At the r2SCAN level, a copper-for-gallium substitution neighboring an oxygen-for-arsenic substitution in As1 Ga1 (defect charge of -1) shows a Ga Bader charge (mean of 3 atoms, 2.8 Å from defect centre) of 0.92 e, an As Bader charge (mean of 3 atoms, 3.1 Å from defect centre) of -0.61 e, an As Bader charge (mean of 2 atoms, 4.0 Å from defect centre) of -0.67 e, a Ga Bader charge (mean of 2 atoms, 4.2 Å from defect centre) of 0.65 e, an As Bader charge (mean of 3 atoms, 5.0 Å from defect centre) of -0.67 e and a Ga Bader charge (mean of 3 atoms, 5.1 Å from defect centre) of 0.66 e.
At the r²SCAN+rVV10 level, the ligand transfer F* + GeCl4 → Cl* + GeFCl3, which hands Cl to the added Al atom (originally bonded to 5 F) on AlF3/α-AlF3(01-12) with one AlF3 unit added (cell area 1.92 nm²) (remark: this method missed its lab check on barriers; a higher saddle may lie on the way; a lower path may exist; the barrier may be largely the molecule's release from another site; the product has a lower form) shows an overall energy barrier, desorption included (largest energy rise from any state to any later state) of 1.53 eV.
At the LAK on r²SCAN geometries level, an O atom (bonded to 2 In and 2 Zn; to 1 In and 2 Zn without the defect; 3.24 Å from the defect) at an O vacancy (charge +2; the missing O was bonded to 3 In and 1 Zn; nearest metals In at 2.1 Å, In at 2.4 Å, In at 2.7 Å, Zn at 2.8 Å and Zn at 3.4 Å) in amorphous mixed oxide of indium, gallium and zinc in the atomic proportions 2:1:3 (remark: such values missed their lab check; a learned potential made the glass; includes a lasting rearrangement of the glass) shows a ¹⁷O C_Q of 1.73 MHz.
According to r²SCAN+rVV10, a shorted capacitor of (0001)-oriented wurtzite-type GaN with (001)-oriented, MoO2-terminated SrMoO3 electrodes (8 cation planes thick, cubic perovskite SrMoO3 strained to fit the film, abrupt single-domain model, planes counted from the interface that the polarization points away from) (remark: not checked against measurements) has a layer-resolved density of states at E_F for cation layer 7 of 0.0066 per eV per cation and a layer-resolved density of states at E_F for cation layer 8 of 0.037 per eV per cation.
At the HSE06 on r²SCAN+rVV10 geometries level, a T-phase (P42/nmc) Hf0.5Zr0.5O2 (101) film with 3 layers of metal ions and vacuum on both sides (orientation referred to a 3.6 × 3.6 × 5.2 Å cell, alternate Hf and Zr planes, in-plane dimensions relaxed with areas kept as cut, clean slab) (remark: not checked against measurements) shows a specific surface energy (mean of both faces) of 0.88 J m-2.
At the PBEsol level, perovskite SrZrO3 with 1 W for Zr and 1 Sr vacancy in 8 formula units (lowest arrangement found, stress-free, space group P1, pseudocubic axes a ≤ b ≤ c) (remark: not checked against measurements; the cell is polar, so this may be a frozen ferroelectric's response; includes local shifts around the defects) shows an ionic polarization calculated from formal charges of 7.3 μC/cm².
At the r2SCAN level, substitutional Zr on the Si site at the 90° Shockley partial dislocation in Si (space group No. 227) (Burgers vector 1/6⟨112⟩, line along ⟨110⟩, glide plane (111), core structure: glide set, with the double-period reconstruction, one defect per 15.4 Å of line) shows a Zr nearest-neighbour distance at the dislocation core (q = 0) of 2.61 Å, a Löwdin Q(Zr), core site, charge state 0 of 0.50 e, a distance r from the core center, most stable site, charge state 0 of 2.3 Å and an excess Voronoi volume of its most stable site in the clean dislocation core, for charge state 0 of -2.7 %.
According to r²SCAN on HSE06 geometries, antisite gallium on the phosphorus sublattice in Ga1 P1 (charge 0, spin 1, about C3v symmetry, nucleus: P with 4 Ga at 2.33 to 2.36 Å, 4.0 Å from the atom with the most spin, mean of 3 alike) (remark: the ground state is unsure) has an atomic spin population (Voronoi partitioning) of 0.022 electrons.
At the r²SCAN ΔSCF on r²SCAN+rVV10 geometries level, a Cu atom (in C5H12CuNO; bonded to O and N, and to 2 O of the surface) of the adsorbed product of the step O-H* + Cu(dmap)2 → O-Cu(dmap)* + Hdmap (dmap = 1-dimethylamino-2-propoxo) on α-cristobalite SiO2(101) slab with single (Q3) silanols at a coverage of 4.9 nm⁻² (at a coverage of 0.61/nm²) (remark: not checked against measurements; the product may have lower forms; about the mean of a spin-split line; less sure for a transition metal in a compound) shows a core-level Cu 2p3/2 binding-energy shift (relative to Cu bonded to 2 O and 2 C in gaseous Cu(hfac)(vtms)) of 0.11 eV, an initial-state part of the Cu 2p3/2 shift (relative to Cu bonded to 2 O and 2 C in gaseous Cu(hfac)(vtms)) of 1.53 eV and a final-state (screening) part of the Cu 2p3/2 shift (relative to Cu bonded to 2 O and 2 C in gaseous Cu(hfac)(vtms)) of -1.42 eV.
According to PBEsol on r²SCAN geometries, Co migration by the vacancy mechanism in IrAl (space group Pm-3m) (on Al's site, paired with a vacancy of Al) (remark: the same calculation in r2SCAN missed its lab check) has an activation energy of diffusion at a fixed vacancy concentration of 3.04 eV.
According to HSE06, C on N's site in a stack of amorphous HfO2 between TiN(001) electrodes (in the electrode's outer plane at interface 1, at a site bonded to 5 Ti, 8.6×10¹³ per cm²) (remark: one site in one model; only its sign was checked against measurements) has an electron barrier shift (positive for an increase in effective work function) of 0.03 eV.
According to LAK with a full core hole on r²SCAN geometries, an O atom (of a hydroxyl; neighbours Ga at 1.93 Å (which has 5 O), Ga at 1.94 Å (4 O); H at 0.970 Å; 0.97 Å from the defect) at interstitial H (charge +1; as a hydroxyl; nearest metals Ga at 2.5 Å, Ga at 2.5 Å, Zn at 2.9 Å, In at 3.0 Å and In at 3.9 Å) in amorphous In-Ga-Zn oxide (In:Ga:Zn = 1:2:1) (1 eV broadening, energy scale calibrated to ZnO's measured peak) (remark: such values missed their lab check; a learned potential made the glass) has a photon energy at which the O K-edge absorption cross section first reaches 0.25 Mb of 533.83 eV, an O K-edge absorption centroid position in the 528–548 eV window of 539.25 eV, an O K-edge XANES peak energy (peak 1 of 2) of 536.2 eV and an energy of the 2nd of 2 peaks in the O K-edge XANES of 538.9 eV.
At the RPBE on r²SCAN geometries level, solute Re atoms in Al3 Ni2 (space group No. 164) (chemical potentials bounded by the elemental phases or spontaneous vacancy formation, competing compounds not considered) (remark: the same calculation in r2SCAN missed its lab check; this route is in doubt) shows an activation energy for Al-vacancy-mediated diffusion at equilibrium under Ni-rich conditions, referenced to the most stable site of 2.82 eV and an equilibrium activation energy for diffusion by the Al vacancy mechanism, relative to its most stable site (Al-rich limit) of 5.59 eV.
According to HSE06 ΔSCF on r²SCAN geometries, a Zn atom (neighbours O at 2.00, 2.00, 2.19 and 2.28 Å; H at 1.59 Å; nearest metal Zn at 2.96 Å; 1.59 Å from the defect) at interstitial H (charge -1; as H on metal; nearest metals Zn at 1.6 Å, Ga at 1.7 Å, Zn at 3.0 Å, Ga at 3.2 Å and In at 3.3 Å) in amorphous InGaZnO4 (cooled at 3 K/ps) (remark: not checked against measurements; a learned potential made the glass; usually not the lowest form at this charge; without the cell's charged background, about 0.2 eV higher per unit of positive charge) has a XPS chemical shift ΔE_b of the Zn 2p level relative to its mean in the defect-free film of 0.32 eV.
According to HSE06 ΔSCF on r²SCAN+rVV10 geometries, a Zr atom (in C9H17N2Zr; bonded to 2 N and 5 C, and to 2 O of the surface) of the adsorbed product of the step O-H* + ZrCp(NMe2)3 → O-Zr(C5H5)(NMe2)2* + HNMe2 on amorphous HfO2 with 6.7 OH groups/nm² (at a coverage of 0.84/nm²) (remark: not checked against measurements; one small patch, and a learned potential made the glass; the product may have lower forms; less sure for a transition metal in a compound) has a Zr 3d5/2 core-level binding-energy shift relative to Zr bonded to 3 N and 5 C in gaseous ZrCp(NMe2)3 of 0.03 eV.
At the r2SCAN level, interstitial iron (Fe_i) diffusion in θ-Al2O3 (path: the lowest for long-range travel along one line, charge +3) (remark: a rival form or path lies close; the supercell may bias an open shell's anisotropy; it may have changed its form; not checked against measurements) shows an activation energy for migration under -2% biaxial strain in the (001) plane of 0.652 eV.
At the HSE06 ΔSCF on r²SCAN geometries level, an O atom (neighbours Ga at 1.77 Å (which has 4 O), Ga at 1.90 Å (5 O); 3.57 Å from the defect) at an O vacancy holding one H (charge -1; as H on metal; the missing O was bonded to 3 Ga; nearest metals Ga at 1.6 Å, Ga at 2.1 Å, Ga at 2.2 Å, Zn at 3.2 Å and Ga at 3.6 Å) in a-Ga-Zn-O (cation ratio Ga:Zn = 5:1) (remark: not checked against measurements; a learned potential made the glass; metals trap two of the electrons; without the cell's charged background, about 0.2 eV higher per unit of positive charge) shows a XPS chemical shift ΔE_b of the O 1s level relative to its mean in the defect-free film of -1.27 eV.
At the LC-ωPBE-D3(BJ)/SMD//B3LYP-D4 level, the breaking of the Ge-O bond in a cluster model of SiGe, GeH2(SiH3)-OH, on reaction with HF in the aqueous phase (3 extra explicit H2O, [etchant] = 1 M, associative pathway) (remark: this method missed its lab check; the change with temperature is unreliable) shows a log10 of the Eyring rate constant per bond (s⁻¹) at 80 °C and 1 M etchant of 2.6.
According to rev-vdW-DF2, trimethylindium on clean Ru(10-10) (coverage 1.09 per nm², reacted: split into InCH3 (on Ru) and 2 × CH3 (on Ru), 2 In-C bonds opened) (remark: the same calculation in r2SCAN+rVV10 missed its lab check) has a reactive adsorption energy from the gas (negative if exothermic) of -4.32 eV.
At the r²SCAN+rVV10 level, a surface Si atom (bonded to 3 Ge, and to B of the adsorbate; level with the adsorbate-free surface's top heavy atom) beside the adsorbed product of the step Si-H* + BCl3 → Si-BCl2* + HCl on Si0.5Ge0.5(100)-2×1 with 1 ML of H (one on every dimer atom) (at a coverage of 0.82/nm²) (remark: one random arrangement of the alloy; the product may have lower forms) shows a smallest bonded Si–Ge distance of 2.39 Å, a d_max(Si–Ge) of 2.45 Å and a distance from surface Si to the bonded B atom of the adsorbate of 2.00 Å.
According to r²SCAN+rVV10 on r²SCAN geometries, the recoil ejection of AlBr2 from the surface of Br/Al(111) at a coverage of 10.9 atoms/nm² (center-of-mass impulse on AlBr2 along the outward normal, with its Al atom 2.06 Å below the highest atom and 2 Al-Br bonds to the substrate, cell area 0.83 nm², T = 0 K) (remark: the same calculation in r2SCAN missed its lab check on differences between elements' cohesive energies) has an energy required to fully detach neutral AlBr2 without re-optimisation of either fragment of 3.57 eV.
At the HSE06 level, a boron-for-carbon substitution neighboring a magnesium-for-silicon substitution in 4H-SiC (space group No. 186) (4H polytype, charge 0, spin 1/2, on the hexagonal site of Si and the quasi-cubic site of C, about C1 symmetry, nucleus: B with 3 Si at 1.93 Å and 1 Mg at 2.29 Å, part of the defect, 3.6 Å from the atom with the most spin) (remark: this charge is never the stable one; in a test radical the isotropic part was over 25% off the all-electron value) shows a smallest-magnitude principal value of the ¹¹B hyperfine tensor of 0.84 MHz, a boron-11 HFC principal value (second largest in magnitude) of -3.98 MHz, a principal ¹¹B hyperfine coupling constant with the largest absolute value of -7.46 MHz and a core polarisation term of the ¹¹B isotropic HFCC of -2.03 MHz.
According to PBE0-D3(BJ)//ωB97X-D3(BJ), the RhCl3···Si2Cl6 precursor complex on the gas-phase silylation pathway to Rh(SiCl3)Cl2 + SiCl4 (spin multiplicity 1) (remark: not checked against measurements; a ground state's spin is unsure) has an enthalpy minus the summed enthalpies of the isolated reactants, all at 298 K of -70.6 kJ mol⁻¹.
According to PBEsol on rescaled r²SCAN geometries, a suspended 0.56 nm diameter [110]-oriented nanowire of Al3 Zr1 (space group No. 139) (Strukturbericht D0₂₃, 8 atoms per translational repeat, stoichiometry Al6Zr2) (remark: partly reconstructed from the ideal cut) has a maximum atomic magnetic moment of 0.21 Bohr magnetons, a lowest signed atom-resolved magnetic moment (positive along the largest moment) of 0.00 Bohr magnetons and a signed sum of atomic magnetic moments in the 8-atom cell of 0.46 Bohr magnetons.
At the unimolecular rate theory on r²SCAN-D4//PBE0-D3(BJ) level, gaseous CH3C(CH3)NCHCH2 (10 Pa in 100 Pa of N2) (remark: the same calculation in ωB97M-V missed its lab check on main-group rates; faster routes may be missing) shows a log k upper limit (base 10, k in s⁻¹) for total one-step unimolecular decomposition at 100 °C of -28.4, a log k upper limit (base 10, k in s⁻¹) for total one-step unimolecular decomposition at 200 °C of -18.2, a log k upper limit (base 10, k in s⁻¹) for total one-step unimolecular decomposition at 300 °C of -11.6, a log k upper limit (base 10, k in s⁻¹) for total one-step unimolecular decomposition at 400 °C of -7.0 and a temperature giving an upper bound of 0.01 s⁻¹ on the total first-order rate constant for one-step unimolecular decomposition of 555 °C.
According to r²SCAN with semicore states, an O atom (bonded to 2 In and 2 Zn at 2.00 to 2.27 Å) in a-In-Zn-O (cation ratio In:Zn = 5:1) (pristine structure from quench run 3) (remark: such values missed their lab check; a learned potential made the glass) has a ¹⁷O C_Q of 3.36 MHz.
According to r2SCAN, non-polar orthorhombic (Pbcn) HfO2 with Ba on 3.12% of the cation sites and Mo on 3.12% of the cation sites (stress-free, one quasi-random Hf30BaMoO64 cell) (remark: not checked against measurements) has a shortest pseudocubic lattice parameter of 4.923 Å, an intermediate-length cell edge in the pseudocubic setting of 5.233 Å and a largest pseudocubic lattice parameter of 5.749 Å.
According to PBEsol ΔSCF on r²SCAN geometries, Mg on Ga's site next to interstitial Li in wurtzite GaN (space group P63mc) (charge 0, atom: Li with 3 N at 1.94 to 2.00 Å, 1 Mg at 2.30 Å and 5 Ga at 2.32 to 2.46 Å, part of the defect) (remark: such values missed their lab check, which had only other elements) has a Li 1s XPS chemical shift vs. Li on the Ga site (q = -2) of 3.30 eV.
At the HSE06 on r²SCAN geometries level, InGaZnO4 (R3m) with Re on 11.1% of the Zn sites (1.4×10²¹ cm⁻³) (crystal with Ga and Zn in separate layers, periodic array of neutral dopants, at the undoped r2SCAN lattice, site symmetry 1, no spin-orbit coupling) (remark: not checked against measurements; another form is close in energy, and other methods may prefer it) shows a calculated mean energy of the third-lowest majority-spin impurity band in the gap above the valence band edge of 2.38 eV, a calculated bottom of the third-lowest majority-spin impurity band in the gap (above the valence band edge) of 2.21 eV, a calculated top of the third-lowest majority-spin impurity band in the gap (above the valence band edge) of 2.50 eV, a third-lowest in-gap impurity band occupancy, majority channel of 100 %, a share on Re of the third-lowest majority-spin impurity band in the gap of 62 % and a share on Re's neighbors of the third-lowest majority-spin impurity band in the gap of 25 %.
According to ωB97X-D3(BJ), the product adduct in the gas-phase ligand-exchange reaction of TaCl5 with Ga(CH3)3 to give Ta(CH3)Cl4 and Ga(CH3)2Cl (spin multiplicity 1) has a distance between the Ga and Cl atoms that become bonded in the reaction of 2.39 Å and a Mayer bond order of the Ga–Cl bond formed in the reaction of 0.47.
At the rev-vdW-DF2 level, the dissociation of adsorbed Ir(CH2CHCH2)3 into adsorbed Ir(CH2CHCH2)2(CH2CCH2) and H on CH2CHCH2-precovered Ir(111) (1.9 CH2CHCH2 per nm²) (A = 1.61 nm²) (remark: this method missed its lab check on clean surfaces' barriers; any barrier to entering the layer is left out) shows an E_TS − E(gas-phase reactant) of -0.68 eV.
According to r²SCAN on r²SCAN+rVV10 geometries, a surface O atom (bonded to 3 In, and to Si of the adsorbate; 0.3 Å below the adsorbate-free surface's top heavy atom) beside the adsorbed product of the step O-H* + Si2Cl6 → O-Si(SiCl3)Cl2* + HCl (SiCl3 = trichlorosilyl) on hydroxylated bixbyite In2O3(111), with 3.4 bridging OH per nm² (coverage 0.56 per nm²) (remark: the product may have lower forms) has a ground-state QTAIM charge of O of -1.49 e and a Bader charge on O in the core-hole state, including the charge of the hole of -0.91 e.